Crystal & Space group & Method & Formation enthalpy [eV atom⁻¹] & measured \\
\hline
rubidium lithium iron oxide (RbLiFe2O4) & Pna21 & r2SCAN+U & -1.82 & - \\
scandium tin telluride (Sc2SnTe5) & Cm & r2SCAN+rVV10 & -0.94 & - \\
vanadium chromium cobalt silicide (VCrCo2Si2) & P21/m & DFT (r2SCAN) & -0.45 & - \\
nickel(II) molybdate & P-421m & r2SCAN+U & -1.69 & NiMoO4 (C2/m): formation enthalpy -251.3 kcal/mol (298 K) \\